## barium copper selenide (BaCuSe2) (P4/nmm, tetragonal), (001) facet, 9.4 Å thick
MS1 results
remark: doubtful: it includes the strain energy of another functional's geometry
specific surface energy: 0.23 J m⁻²

## NiAs-type NbS (P63/mmc), (10-10) surface, 11.3 Å film
hybrid DFT (HSE06) results
remark: doubtful: it includes the strain energy of another functional's geometry
specific surface energy: 0.82 J m⁻²

## RbMnVBr6 (P312), (11-20) surface, 10.0 Å film
DFT (r2SCAN) results
remark: doubtful: the reference from which the result counts may be unsound
specific surface energy: 0.12 J m⁻²

## intermetallic SrPt4Ga2 (001) surface (P4_2/mnm, tetragonal), 6.0 Å thick
DFT (PBEsol) results
specific surface energy: 1.62 J m⁻²

## K2YO6I (110) surface (Fm-3m, cubic), 11.6 Å thick
hybrid DFT (HSE06) results
specific surface energy: 1.21 J m⁻²

## intermetallic Rh2Pt7 (10-10) surface (P-31m, trigonal), 4.1 Å thick
hybrid DFT (HSE06) results
remark: doubtful: it includes the strain energy of another functional's geometry
specific surface energy: 2.13 J m⁻²

## CrPdP (P-62m), (10-10) surface, 21.9 Å film
hybrid DFT (HSE06) results
remark: doubtful: it includes the strain energy of another functional's geometry
specific surface energy: 1.29 J m⁻²

## intermetallic Ti2V2Ir (110) surface (I4/mmm, tetragonal), 4.3 Å thick
DFT (PBEsol) results
specific surface energy: 2.47 J m⁻²

## Fe3Al2 (Fdd2), (010) surface, 6.1 Å film
hybrid DFT (HSE06) results
remark: doubtful: it includes the strain energy of another functional's geometry
specific surface energy: 1.90 J m⁻²

## intermetallic HfAuAl (11-20) surface (P-6m2, hexagonal), 4.4 Å thick
hybrid DFT (HSE06) results
remark: doubtful: it includes the strain energy of another functional's geometry
specific surface energy: 1.70 J m⁻²

## BaGaAl (P4/nmm), (100) surface, 8.9 Å film
optB88-vdW results
remark: doubtful: it includes the strain energy of another functional's geometry
specific surface energy: 0.77 J m⁻²

## Hf2TaRu (P4/mmm), (110) surface, 11.3 Å film
hybrid DFT (HSE06) results
remark: doubtful: it includes the strain energy of another functional's geometry
specific surface energy: 2.17 J m⁻²

## Pb5SSe3Te (Cm), (010) surface, 8.7 Å film
hybrid DFT (HSE06) results
specific surface energy: 0.23 J m⁻²

## intermetallic Ag2Al (010) surface (P2_1/m, monoclinic), 6.0 Å thick
r2SCAN+SOC results
remark: doubtful: it includes the strain energy of another functional's geometry
specific surface energy: 1.03 J m⁻²

## scandium titanium tin oxide (Sc2Ti2Sn2O) (I4/mmm, tetragonal), (100) facet, 10.3 Å thick
DFT (r2SCAN) results
specific surface energy: 1.44 J m⁻²

## ScGeTe (100) surface (P4/nmm, tetragonal), 17.2 Å thick
DFT (PBEsol) results
specific surface energy: 1.08 J m⁻²